DFT results

With DFT (PBE), we obtain for the (100) surface of TiVO4 [Cmmm] (13.0 Å film) an average nearest-neighbor distance of 1.842 Å, a separation of the film's two opposite outermost atomic planes of 12.79 Å and a minimum atomic pair distance r<sub>min</sub> of 1.746 Å.
With DFT (PBEsol), we obtain for TaWMoP<sub>3</sub>(11-20) surface [P3m1] (8.1-Å-thick slab) an average nearest-neighbor distance of 2.414 Å, a separation of the film's two opposite outermost atomic planes of 6.739 Å and a minimum atomic pair distance r<sub>min</sub> of 2.348 Å.
With DFT (PBE), we obtain for the (100) surface of Cr3B4 [Immm] (4.4 Å film) (remark: doubtful) an average nearest-neighbor distance of 1.901 Å, a separation of the film's two opposite outermost atomic planes of 3.142 Å and a minimum atomic pair distance r<sub>min</sub> of 1.704 Å.
Calculations on the (11-20) surface of NaNbO2 [P63/mmc] (6.0 Å film) with DFT (PBE) yield an average nearest-neighbor distance of 2.088 Å, a separation of the film's two opposite outermost atomic planes of 5.339 Å and a minimum atomic pair distance r<sub>min</sub> of 1.928 Å.